Computed values

hexagonal calcium copper phosphide (CaCuP) (space group P63/mmc, No. 194)
functional: SevenNet-l3i5 (machine-learned potential)
volume: 18.6 Å^3/atom

BaSrCu2Si2 (space group P-3m1)
functional: DFT-r2SCAN
ΔEf: -0.34 eV per atom

NbPd2 (space group I4/mmm)
functional: DFT-PBEsol
density of states N(E) averaged over approximately EF ± 0.2 eV: 0.717 states/eV per atom
mean Fermi speed: 3.253 10⁵ m/s

BaMgPdCd (space group R3m)
functional: DFT-PBEsol
calculated E_gap: 0.00 eV